gas-phase reaction SeH(NEt2) → SeH2 + EtN=CHMe; ωB97M-V//PBE0-D3(BJ) (remark: not checked against measurements); 298 K reaction enthalpy -0.1 kJ/mol; G(products) − G(reactants) at 298 K and 1 bar -51 kJ/mol; G(products) − G(reactants) at 500 K and 1 bar -87 kJ/mol; G(products) − G(reactants) at 700 K and 1 bar -121 kJ/mol
gas-phase ligand exchange Ir(C2H4)2Cp + AlH3 → IrH(C2H4)2 + AlH2Cp; r²SCAN-D4//ωB97X-D3(BJ) (remark: not checked against measurements); ΔHr(T = 298 K) 86.3 kJ/mol